crystal  space group  system  theory  remark  result
anti-Ruddlesden–Popper Ba4As2O  No. 139  +2.4% biaxial strain in the (100) plane  SevenNet-l3i5 (machine-learned potential)  -  average volume per atom 35 A^3/atom
lead zirconate titanate 50/50 (Pb2ZrTiO6)  No. 123  -  SevenNet-l3i5 (machine-learned potential)  without LO-TO splitting  ω_max(Γ) 720 cm^-1
CdCsF2I  No. 47  +1% biaxial strain in the (001) plane  DFT (PBEsol)  -  harmonic average of the effective mass of holes over crystal directions 0.733 m₀
hafnium tungsten oxide HfWO5  No. 25  +1% biaxial strain in the (001) plane  DFT (r2SCAN)  -  average volume per atom 14 A^3/atom
TlLuPI  No. 160  -3.6% biaxial strain in the (0001) plane  PBE+D3(BJ)  without LO-TO splitting  ω_max(Γ) 285 cm^-1
intermetallic TbCd2Ga  No. 225  -  DFT (PBE)  -  net magnetic moment μ 1.6 μB/atom
GeSi3O8  C2  +0.8% biaxial strain in the (001) plane  PBE+D3(BJ)  -  calculated energy band gap 5.0 eV
lutetium indium gallium oxide Lu2InGaO6  No. 187  -  DFT (PBE)  -  electron band mass 0.32 m₀